formula  symmetry  system  functional  remark  electron effective mass [m0]
monoclinic C20H8N2S4  P21  P = 4.5 GPa  HSE06+D3(BJ)  -  5.06
rhombohedral AgLuTe2  R-3m  -  GGA-PBEsol  -  0.24
rhombohedral Cd5Zn2S6Se  R3m  -  r²SCAN  -  0.15
monoclinic GaAl5P4As2  Cm  -  GGA-PBEsol  doubtful  0.23
orthorhombic Sr2CaMgCl8  Cmmm  -  r²SCAN  -  0.57
XeC2O4F2  C2/m  -4.5% biaxial strain in the (100) plane, other dimensions held  rVV10  -  2.13
PbIn2SnO6  R-3  at 1.5 GPa  r²SCAN  -  0.30
monoclinic Sn4AtI7  Cm  at the lattice parameters of Pb4AtI7  DFT-LDA  -  0.27
rhombohedral YCuF6  R-3  -  GGA-PBEsol  doubtful  1.88
beta-lead(II) oxide  Pbcm  P = 1 GPa  rev-vdW-DF2  -  0.30
Al4N3P  Cm  -  r²SCAN  -  0.29
rhombohedral GaBPAs  R3m  -  r²SCAN  -  0.31
rhombohedral TiSi4C5  R3m  -  r²SCAN  -  0.52
monoclinic W2N3Cl3  Pm  -  rev-vdW-DF2  doubtful  1.48
Cs2SnPbSe6  P1  +1% biaxial strain in the (001) plane  r²SCAN  doubtful  0.60
orthorhombic PbH3Br  Cmc21  -  r2SCAN+D3(BJ)  -  0.37
monoclinic C6H6S6  P21/c  +1.6% [010] uniaxial strain  HSE06+D3  -  1.55
orthorhombic ordered Cd0.75Hg0.25Te  Pmm2  -  mBJ  -  0.11
trigonal Zr3Pt2NiGe3  P3m1  +0.5% (11-20) biaxial strain  HSE  doubtful  0.90
rhombohedral GeZr3SnO10  R3m  -  r²SCAN  -  0.84
orthorhombic InAl3P3Sb  Pmm2  -  rev-vdW-DF2  -  0.20
orthorhombic CdHgZn3Se5  Imm2  -  PBEsol+D3  -  0.06
Te2O2SeS  Pm  -2% biaxial strain in the (001) plane  r2SCAN+D3(BJ)  -  0.40
NiWO4  P2/c  -  SCAN  -  1.02